| compound | symmetry | case | functional | calculated minimum direct band gap [eV] |
|---|---|---|---|---|
| HfSnPtSe6 | Cm | on the lattice of TiSnPtSe6 | rVV10 | 0.765 |
| rhombohedral AuF$_{6}$Na | R$\bar{3}$, rhombohedral | - | PBEsol | 2.352 |
| Na2CaGeCl6 | R3 | at 2 GPa | HSE06 | 5.058 |
| K4GaBr5 | I4 | - | r²SCAN | 3.852 |